Calculated properties

According to HSE06 ΔSCF on r2SCAN+rVV10 geometries, a surface Hf atom (bonded to 6 O, and to F of the adsorbate; 1.7 Å below the adsorbate-free surface's top heavy atom; one of 2 alike) beside reacted ClF3 (split into ClF2 (on Hf) and F (on Hf)) on hydroxylated monoclinic HfO2(-111), with 2.3 terminal OH and 2.3 bridging OH per nm² (coverage 0.76 per nm²) (remark: its lab check passed, but had no case like this; other products may be lower; less sure for a transition metal in a compound) has a Hf 4f7/2 CLS relative to the substrate component of 0.18 eV.